{"compound": "cubic CdTe", "system": "Tc_{Cd} center, net magnetization 4 μB (q = +1), 5 μB (q = 0)", "method": "HISS", "remark": "the spin is unsure; this method missed its lab check", "(+1/0) charge transition level above the VBM [eV]": 0.04, "(+1/0) charge transition level below the CBM [eV]": 1.81}
{"compound": "the reaction BH3* → BH2* + H* on Ir(111) precovered with 1.9 hfac per nm²", "system": "1.61 nm² cell, hfac: hexafluoroacetylacetonate", "method": "r2SCAN+rVV10//rev-vdW-DF2", "remark": "not checked against measurements", "reaction energy relative to isolated adsorbed species, without coadsorbate interactions [eV]": 0.04}
{"compound": "clean Pt(111) surface", "system": "band of the Pt-O stretch of O bonded to Pt and Ru (mixed with the symmetric Pt-O stretch of O bonded to three Pt; 2 modes per cell) at the reacting site after the step RuO4 → RuO3* + O*, 1.1 nm² surface cell", "method": "r2SCAN+rVV10", "remark": "not checked against measurements; the product may have lower forms", "surface-normal component of the infrared intensity per cell [km/mol]": 4.6}
{"compound": "Ge dangling bond (backed by three Si) with added OH near the interface of SiO2 on relaxed Si0.75Ge0.25(001)", "system": "z = 0.6 Å into Si0.75Ge0.25, with z = 0 at interface 2", "method": "HISS", "remark": "one site in one model; one charge is only metastable; a lower structure may be missing; the passivant doesn't stay bonded at the defect; the defect moves or rebonds away from this site; its rebonding leaves an atom further out short of a bond; its depth differs with its charge; the same calculation in HSE06 missed its lab check", "Et − Ev (0/-1), Si0.75Ge0.25 [eV]": 2.05, "Et − Ev (0/-2), Si0.75Ge0.25 [eV]": 1.68, "Et − Ev (-1/-2), Si0.75Ge0.25 [eV]": 1.31}